DFT results

initially clean Cu(111) after adsorption of 6.1 Br atoms per nm², reaction HBr(g) → Br(surface) + 1/2 H2(g), 0.66 nm² cell | RPBE//r²SCAN+rVV10 (remark: r2SCAN+rVV10 missed its lab check) | integral reaction energy at this coverage, averaged from zero coverage -0.87 eV
initially bare m-HfO2(-111) at an oxygen replacement density of 0.8 nm⁻², with 2 Br taking the place of each O, reaction O(surface) + 2 HBr(g) → 2 Br(surface) + H2O(g), 1.31 nm² cell | RPBE//r²SCAN+rVV10 (remark: not checked against measurements) | integral reaction energy at this coverage, averaged from zero coverage -1.32 eV
initially clean Al(111) after adsorption of 4.8 H atoms per nm², reaction H(g) → H(surface), 0.83 nm² cell | r²SCAN+rVV10 (remark: this method missed its lab check; a rebuilt layer, which a real surface needn't reach) | integral reaction energy at this coverage, averaged from zero coverage -2.18 eV